Calculated properties

formula; system; theory; remark; co-adsorption energy of both molecules before reaction (negative if bound) [eV]; reaction energy (from the separated reactants to the separated products) [eV]; reaction energy (from the separated reactants to the adsorbed products, before desorption) [eV]; desorption energy of both gaseous products [eV]
α-cristobalite SiO2(101) with a surface OCH3 density of 4.9 nm⁻²; etch step (*O)3Si(OCH3) + HF(g) + NH3(g) → (*O)3SiF + CH3OH(g) + NH3(g) (HF replacing OCH3, with NH3 as the proton's relay), supercell cross-section 1.63 nm²; HSE06-D3(BJ)//r²SCAN+rVV10 with a CCSD(T) cluster correction; not checked against measurements; -0.93; -0.23; -0.97; 0.73